crystal & case & theory & remark & C-H bond length within the adsorbate [Å] & C-O bond length within the adsorbate [Å] & O-H bond length within the adsorbate [Å] \\
\hline
CH2OH adsorbed on Rh(111) precovered with 11.9 F per nm² & 1.01 nm² cell & rev-vdW-DF2 & includes a transfer of charge that depends on the cell, and is probably overstated & 1.09 & 1.28 & 1.01 \\